Calculated properties

| compound | symmetry | theory | result |
|---|---|---|---|
| BiCuPtS3 | P212121 | r²SCAN | density ρ 7.72 g cm⁻³; energy relative to the most stable decomposition products -44 meV per atom; cohesive energy 3.92 eV atom⁻¹ |
| InSc₃S₆ | R3, No. 146 | r2SCAN+rVV10 | electron effective mass for density of states calculations 2.62 m_0; DOS effective mass md* for holes 0.91 m_0; smallest vertical gap to the next band up among states near the conduction band edge 0.52 eV; effective electron mass mn* in the direction of lowest mass 0.77 m_0; largest principal value of the conduction-band effective mass tensor 1.26 m_0; abs(Ec↑ − Ec↓) 0.00 eV |